| compound | space group | case | theory | mean atomic volume [Å3/atom] |
|---|---|---|---|---|
| Pd₅Ti₃ | P4/mmm, No. 123 | ε_[100] = +2.4%, uniaxial | PET-OMat-S (machine-learned potential) | 15.7 |